DFT results

At the GGA-PBEsol level, ordered Sn0.5Ge0.5Sb (P-3m1) (remark: doubtful: it includes the strain energy of another functional's geometry) shows an energy of mixing from GeSb and SnSb in the P63/mmc structure of 5.459 meV/atom.